Calculated properties

monoclinic WO3 [No. 14] (+5.4% shear strain between [100] and [010]) was studied in DFT-PBE, where its mean nearest-neighbor separation equals 1.811 Å, its d_min(W–first shell) equals 1.787 Å and its longest W–X distance (X = first-shell neighbor) equals 2.159 Å.
cubic Co2FeTl [No. 225] (on the lattice of Co2FeAl) was studied in DFT-PBEsol, where its mean nearest-neighbor separation equals 2.443 Å and its average distance from the Tl site to its 8 nearest neighbors equals 2.443 Å.
Within DFT-PBEsol, a freestanding sheet of MnBi2Te4 (+1.5% biaxial strain in its plane) is found to have a mean nearest-neighbor separation of 2.971 Å, an out-of-plane distance between the outermost atoms of 10.60 Å, a d_min(Te–first shell) of 2.898 Å and a longest Te–X distance (X = first-shell neighbor) of 3.026 Å.
Within DFT-PBEsol, hexagonal Ta2NbC3 [No. 174] (on the lattice of Ta2NbN3) is found to have a mean nearest-neighbor separation of 2.117 Å and an average distance from the C site to its 5 nearest neighbors of 2.133 Å.